First-principles data

HSE06 on r2SCAN geometries gives a Ga atom (bonded to 4 O at 1.79 to 1.86 Å) in amorphous InGaZnO4 of low density (5.24 g/cm³) (defect-free, quenched sample 5) (remark: such values missed their lab check; a learned potential made the glass) a nuclear quadrupole coupling constant C_Q of ⁷¹Ga of 15.2 MHz.
LAK on r2SCAN geometries gives a Ga atom (bonded to 5 O; 3.73 Å from the defect) at interstitial H (charge +1; as a hydroxyl; nearest metals Ga at 2.3 Å, Ga at 2.6 Å, Ga at 2.7 Å, Ga at 2.8 Å and Ga at 2.9 Å) in amorphous Ga2O3 (remark: such values missed their lab check; a learned potential made the glass; includes a lasting rearrangement of the glass) a nuclear quadrupole coupling constant C_Q of ⁷¹Ga of 18.1 MHz.
r²SCAN gives a Ga atom (neighbours O at 1.86, 1.87, 1.88 and 1.93 Å; nearest metal Ga at 2.89 Å; 2.59 Å from the defect) at an O vacancy (charge +2; the missing O was bonded to 1 In and 2 Ga; nearest metals Ga at 2.0 Å, In at 2.4 Å, Ga at 2.6 Å, Zn at 2.6 Å and In at 3.2 Å) in a-InGaZnO (In:Ga:Zn = 1:2:1) (remark: such values missed their lab check; a learned potential made the glass; includes a lasting rearrangement of the glass) a nuclear quadrupole coupling constant C_Q of ⁷¹Ga of 28.9 MHz and an electric-field-gradient (EFG) asymmetry η of 0.74.
LAK on r2SCAN geometries predicts that a Ga atom (bonded to 5 O; 3.65 Å from the defect) at interstitial H (charge +1; as a hydroxyl; nearest metals Zn at 2.3 Å, Zn at 2.5 Å, In at 2.7 Å, Ga at 2.9 Å and Ga at 3.0 Å) in a-InGaZnO (In:Ga:Zn = 2:2:1) (remark: such values missed their lab check; a learned potential made the glass; includes a lasting rearrangement of the glass) has a nuclear quadrupole coupling constant C_Q of ⁷¹Ga of -10.8 MHz.
HSE06 on r2SCAN geometries predicts that a Ga atom (bonded to 5 O; 3.88 Å from the defect) at an O vacancy holding one H (charge +1; as H on metal; the missing O was bonded to 3 Ga; nearest metals Ga at 2.0 Å, Ga at 2.2 Å, Ga at 2.7 Å, Ga at 3.0 Å and Ga at 3.3 Å) in amorphous InGaO_x (In/Ga = 1/5) (remark: such values missed their lab check; a learned potential made the glass; includes a lasting rearrangement of the glass) has a nuclear quadrupole coupling constant C_Q of ⁷¹Ga of 17.9 MHz.
LAK on r2SCAN geometries predicts that a Ga atom (bonded to 4 O; 3.31 Å from the defect) at an O vacancy holding one H (charge -1; as H on metal; the missing O was bonded to 2 In and 1 Ga; nearest metals In at 1.4 Å, In at 1.8 Å, Ga at 2.3 Å, Zn at 3.4 Å and Zn at 3.4 Å) in amorphous In-Ga-Zn oxide (In:Ga:Zn = 1:3:2) (remark: such values missed their lab check; a learned potential made the glass; metals trap two of the electrons, and in HSE06 such forms are almost never as stable as charge +1) has a nuclear quadrupole coupling constant C_Q of ⁷¹Ga of 17.7 MHz.
LAK on r2SCAN geometries gives a Ga atom (bonded to 5 O; 3.42 Å from the defect) at interstitial H (charge -1; as H on metal; nearest metals Ga at 1.5 Å, In at 2.3 Å, In at 2.5 Å, In at 3.3 Å and Ga at 3.4 Å) in amorphous InGaO_x (In/Ga = 3/1) (remark: such values missed their lab check; a learned potential made the glass; usually not the lowest form at this charge; includes a lasting rearrangement of the glass) a nuclear quadrupole coupling constant C_Q of ⁷¹Ga of 15.0 MHz.
HSE06 on r2SCAN geometries gives a Ga atom (with a share of the trapped electrons; neighbours O at 1.86, 1.90, 1.91 and 1.99 Å; nearest metal In at 2.65 Å; 2.7 Å from the defect) at interstitial H (charge -1; as a hydroxyl; nearest metals Zn at 2.3 Å, In at 2.5 Å, Zn at 2.5 Å, In at 2.6 Å and Ga at 2.7 Å) in amorphous In-Ga-Zn oxide (In:Ga:Zn = 2:1:2) (remark: such values missed their lab check; a learned potential made the glass; it may ionize in a larger cell; metals trap two of the electrons, and in HSE06 such forms are almost never as stable as charge +1; includes a lasting rearrangement of the glass) a nuclear quadrupole coupling constant C_Q of ⁷¹Ga of -9.2 MHz and an electric-field-gradient (EFG) asymmetry η of 0.84.